PBEsol predicts that MgGeN$_2$ (R-3m) has a highest zone-centre vibration of the computed cell of 670.9 cm⁻¹. r²SCAN+rVV10 predicts that PbCu$_2$SiSe$_2$Te$_2$ (C2) (remark: doubtful) has an electron effective mass of 0.27 electron masses. PET-MAD-S 1.6 (machine-learned potential) predicts that Li$_5$HF$_4$ (R-3m) (+3% biaxial strain in the (0001) plane) has an energy relative to the unstrained cell of 6.724 meV/atom and a mean in-plane stress, positive in tension of 4.255 GPa. rMS-RPBEl gives K$_2$Ag$_2$TiSe$_4$ (potassium silver titanium selenide) (C222) a hole mass (harmonic mean over directions) of 0.678 m_e.